## a-InGaZnO (In:Ga:Zn = 5:1:6), In atom (bonded to 6 O; 2.62 Å from the defect) at interstitial H (charge -1; as H on metal; nearest metals Zn at 1.7 Å, In at 2.0 Å, In at 2.6 Å, Zn at 3.0 Å and Ga at 3.1 Å)
LAK on r2SCAN geometries results
remark: such values missed their lab check, which had only other elements; a learned potential made the glass; usually not the lowest form at this charge
quadrupole coupling C_Q of ¹¹⁵In: 184 MHz

## a-InGaZnO (In:Ga:Zn = 2:1:1), In atom (bonded to 6 O; 3.81 Å from the defect) at an O vacancy holding two H (charge +2; as one H on metal and a hydroxyl; the missing O was bonded to 1 In, 1 Ga and 1 Zn; nearest metals Ga at 1.8 Å, Zn at 2.1 Å, In at 2.1 Å, Ga at 3.0 Å and Zn at 3.6 Å)
LAK on r2SCAN geometries results
remark: such values missed their lab check, which had only other elements; a learned potential made the glass; includes a lasting rearrangement of the glass; the sign means little, as η is near 1
quadrupole coupling C_Q of ¹¹⁵In: -86 MHz

## a-InGaZnO (In:Ga:Zn = 3:1:1), In atom (neighbours O at 2.08, 2.12, 2.17, 2.17 and 2.18 Å; nearest metal In at 3.24 Å; 2.22 Å from the defect) at an O vacancy (charge +2; the missing O was bonded to 2 In and 1 Ga; nearest metals Ga at 1.9 Å, In at 2.2 Å, In at 2.2 Å, In at 3.4 Å and In at 3.8 Å)
DFT-r2SCAN results
remark: such values missed their lab check, which had only other elements; a learned potential made the glass; includes a lasting rearrangement of the glass
quadrupole coupling C_Q of ¹¹⁵In: -117 MHz
field-gradient asymmetry η: 0.44

## amorphous In-Ga-Zn oxide (In:Ga:Zn = 2:1:2), In atom (bonded to 5 O at 2.07 to 2.27 Å), defect-free, quenched sample 1
r2SCAN with semicore states results
remark: such values missed their lab check, which had only other elements; a learned potential made the glass
quadrupole coupling C_Q of ¹¹⁵In: 234 MHz

## a-InGaZnO (In:Ga:Zn = 1:4:1), In atom (bonded to 5 O; 3.87 Å from the defect) at an O vacancy (charge 0; the missing O was bonded to 3 Ga; nearest metals Ga at 1.5 Å, Ga at 1.7 Å, Ga at 2.3 Å, Ga at 3.1 Å and Zn at 3.1 Å)
LAK on r2SCAN geometries results
remark: such values missed their lab check, which had only other elements; a learned potential made the glass
quadrupole coupling C_Q of ¹¹⁵In: -94 MHz

## non-crystalline InGaZnO4, In atom (bonded to 6 O; 3.04 Å from the defect) at interstitial H (charge +1; as a hydroxyl; nearest metals Zn at 2.3 Å, Ga at 2.4 Å, Zn at 2.8 Å, In at 3.0 Å and Ga at 3.1 Å)
HSE06 on r2SCAN geometries results
remark: such values missed their lab check, which had only other elements; a learned potential made the glass; the structure isn't a minimum in HSE06; includes a lasting rearrangement of the glass
quadrupole coupling C_Q of ¹¹⁵In: 106 MHz

## a-InGaZnO (In:Ga:Zn = 4:2:3), In atom (bonded to 5 O at 2.04 to 2.23 Å), defect-free, quenched sample 5
LAK on r2SCAN geometries results
remark: such values missed their lab check, which had only other elements; a learned potential made the glass
quadrupole coupling C_Q of ¹¹⁵In: 169 MHz

## a-InGaZnO (In:Ga:Zn = 3:1:2), In atom (bonded to 5 O; 3.70 Å from the defect) at an O vacancy (charge 0; the missing O was bonded to 2 In and 1 Ga; nearest metals In at 1.7 Å, In at 1.9 Å, Ga at 2.3 Å, In at 3.3 Å and In at 3.7 Å)
DFT-r2SCAN results
remark: such values missed their lab check, which had only other elements; a learned potential made the glass; it may ionize in a larger cell
quadrupole coupling C_Q of ¹¹⁵In: -193 MHz
field-gradient asymmetry η: 0.21

## a-InGaZnO (In:Ga:Zn = 5:1:3), In atom (bonded to 5 O; to 6 O without the defect; 2.36 Å from the defect) at an O vacancy holding two H (charge 0; as two H on metals; the missing O was bonded to 3 In and 1 Ga; nearest metals Ga at 1.9 Å, In at 2.3 Å, In at 2.3 Å, In at 2.4 Å and In at 3.5 Å)
DFT-r2SCAN results
remark: such values missed their lab check, which had only other elements; a learned potential made the glass
quadrupole coupling C_Q of ¹¹⁵In: 157 MHz
field-gradient asymmetry η: 0.27

## a-InGaO (In:Ga = 2:1), In atom (bonded to 7 O at 2.12 to 2.45 Å), defect-free, quenched sample 1
r2SCAN with semicore states results
remark: such values missed their lab check, which had only other elements; a learned potential made the glass
quadrupole coupling C_Q of ¹¹⁵In: 129 MHz

## a-InGaZnO (In:Ga:Zn = 3:2:1), In atom (bonded to 5 O at 2.00 to 2.51 Å), defect-free, quenched sample 1
LAK on r2SCAN geometries results
remark: such values missed their lab check, which had only other elements; a learned potential made the glass
quadrupole coupling C_Q of ¹¹⁵In: -338 MHz

## a-InZnO (In:Zn = 2:1), In atom (bonded to 6 O; 2.80 Å from the defect) at interstitial H (charge +1; as a hydroxyl; nearest metals Zn at 2.3 Å, In at 2.6 Å, In at 2.7 Å, In at 2.8 Å and In at 2.8 Å)
HSE06 on r2SCAN geometries results
remark: such values missed their lab check, which had only other elements; a learned potential made the glass
quadrupole coupling C_Q of ¹¹⁵In: 210 MHz

## amorphous In-Ga-Zn oxide (In:Ga:Zn = 1:1:2), In atom (bonded to 5 O; to 6 O without the defect; 2.53 Å from the defect) at an O vacancy holding one H (charge -1; as H on metal; the missing O was bonded to 1 In, 1 Ga and 2 Zn; nearest metals Zn at 1.9 Å, Zn at 1.9 Å, In at 2.5 Å, Ga at 2.9 Å and In at 3.4 Å)
DFT-r2SCAN results
remark: such values missed their lab check, which had only other elements; a learned potential made the glass; it may ionize in a larger cell; metals trap two of the electrons, and in HSE06 such forms are almost never as stable as charge +1; includes a lasting rearrangement of the glass
quadrupole coupling C_Q of ¹¹⁵In: -342 MHz
field-gradient asymmetry η: 0.36

## a-InGaO (In:Ga = 1:2), In atom (bonded to 6 O; 3.80 Å from the defect) at an O vacancy (charge 0; the missing O was bonded to 1 In and 2 Ga; nearest metals Ga at 1.4 Å, Ga at 2.0 Å, In at 2.1 Å, Ga at 3.4 Å and Ga at 3.4 Å)
LAK on r2SCAN geometries results
remark: such values missed their lab check, which had only other elements; a learned potential made the glass
quadrupole coupling C_Q of ¹¹⁵In: -308 MHz

## non-crystalline In2O3, In atom (bonded to 5 O; to 6 O without the defect; 3.41 Å from the defect) at interstitial H (charge -1; as a hydroxyl; nearest metals In at 2.7 Å, In at 2.9 Å, In at 2.9 Å, In at 3.0 Å and In at 3.2 Å)
DFT-r2SCAN results
remark: such values missed their lab check, which had only other elements; a learned potential made the glass; the structure isn't a minimum in HSE06; it may ionize in a larger cell; metals trap two of the electrons, and in HSE06 such forms are almost never as stable as charge +1; includes a lasting rearrangement of the glass
quadrupole coupling C_Q of ¹¹⁵In: 224 MHz
field-gradient asymmetry η: 0.43

## a-InGaZnO (In:Ga:Zn = 10:1:1), In atom (bonded to 6 O; 2.89 Å from the defect) at interstitial H (charge +1; as a hydroxyl; nearest metals In at 2.5 Å, In at 2.7 Å, Ga at 2.7 Å, In at 2.8 Å and In at 2.9 Å)
LAK on r2SCAN geometries results
remark: such values missed their lab check, which had only other elements; a learned potential made the glass; includes a lasting rearrangement of the glass; the sign means little, as η is near 1
quadrupole coupling C_Q of ¹¹⁵In: 130 MHz

## amorphous In-Ga oxide (In:Ga = 1:1), In atom (bonded to 5 O at 2.09 to 2.23 Å), defect-free, quenched sample 3
DFT-r2SCAN results
remark: such values missed their lab check, which had only other elements; a learned potential made the glass
quadrupole coupling C_Q of ¹¹⁵In: 206 MHz
field-gradient asymmetry η: 0.60

## a-InGaZnO (In:Ga:Zn = 4:1:1), In atom (bonded to 5 O; 3.93 Å from the defect) at an O vacancy (charge +2; the missing O was bonded to 2 In and 2 Ga; nearest metals Ga at 2.2 Å, In at 2.3 Å, In at 2.5 Å, Ga at 2.8 Å and Zn at 3.3 Å)
HSE06 on r2SCAN geometries results
remark: such values missed their lab check, which had only other elements; a learned potential made the glass; includes a lasting rearrangement of the glass
quadrupole coupling C_Q of ¹¹⁵In: 214 MHz

## a-InZnO (In:Zn = 1:1), In atom (with a share of the trapped electrons; neighbours O at 2.10, 2.13, 2.19 and 2.21 Å; nearest metal Zn at 2.91 Å; 2.13 Å from the defect) at an O vacancy holding one H (charge -1; as H on metal; the missing O was bonded to 4 In; nearest metals In at 1.9 Å, In at 2.1 Å, In at 2.3 Å, In at 2.6 Å and Zn at 3.1 Å)
DFT-r2SCAN results
remark: such values missed their lab check, which had only other elements; a learned potential made the glass; it may ionize in a larger cell; metals trap two of the electrons, and in HSE06 such forms are almost never as stable as charge +1
quadrupole coupling C_Q of ¹¹⁵In: -62 MHz
field-gradient asymmetry η: 0.35

## a-InGaO (In:Ga = 3:1), In atom (bonded to 6 O at 2.07 to 2.52 Å), defect-free, quenched sample 2
HSE06 on r2SCAN geometries results
remark: such values missed their lab check, which had only other elements; a learned potential made the glass; the sign means little, as η is near 1
quadrupole coupling C_Q of ¹¹⁵In: -302 MHz

## amorphous In-Ga-Zn oxide (In:Ga:Zn = 1:3:2), In atom (bonded to 4 O and 1 H; to 5 O without the defect; 1.99 Å from the defect) at an O vacancy holding two H (charge +2; as one H on metal and a hydroxyl; the missing O was bonded to 2 In, 1 Ga and 1 Zn; nearest metals Ga at 1.7 Å, In at 2.2 Å, Zn at 2.6 Å, In at 2.7 Å and Ga at 3.7 Å)
DFT-r2SCAN results
remark: such values missed their lab check, which had only other elements; a learned potential made the glass
quadrupole coupling C_Q of ¹¹⁵In: -303 MHz
field-gradient asymmetry η: 0.02